{"compound": "Ga2InP3", "space_group": "P3m1, No. 156", "system": "(11-20) surface plane, 3.9 Å slab", "method": "HSE06@PBE", "calculated smallest valence-to-conduction band gap at the same k-point [eV]": 2.721}
{"compound": "AlAsGaSb", "space_group": "R3m, No. 160", "system": "(11-20) surface plane, 4.2 Å slab", "method": "AM05", "electron affinity χ [eV]": 3.47}
{"compound": "GeO4Sn", "space_group": "Pc, No. 7", "system": "Al_Ge center, 1/4 substitution", "method": "GGA-PBEsol", "substitution energy [eV]": -0.59}
{"compound": "CdHgS3Zn", "space_group": "P3m1, No. 156", "system": "(11-20) surface plane, 8.0 Å slab", "method": "GGA-PBEsol", "mean NN distance [Å]": 2.381, "slab thickness between the outermost nuclei [Å]": 6.741, "shortest interatomic distance d_min [Å]": 2.254}
{"compound": "Heusler Co2GaMn", "space_group": "Fm-3m, No. 225", "system": "(110) surface plane, 6.1 Å slab", "method": "MACE-MPA-0 (machine-learned potential)", "surface energy σ [J/m2]": 1.97}
{"compound": "Ag5CuSn2", "space_group": "Pm, No. 6", "system": "Cd_Sn center (site 4 of 4), 25% Cd-doped", "method": "r²SCAN", "electronic DOS in a window of about ±0.4 eV centered on the Fermi energy [states/eV per atom]": 0.282}
{"compound": "HfPtSi", "space_group": "Pnma", "system": "(010) surface, 5.8 Å film", "method": "DFT-LDA", "calculated band gap [eV]": 0.00}
{"compound": "AgClGaSb", "space_group": "R3m, No. 160", "system": "(11-20) surface plane, 6.5 Å slab", "method": "DFT-LDA", "surface energy σ [J/m2]": 0.38}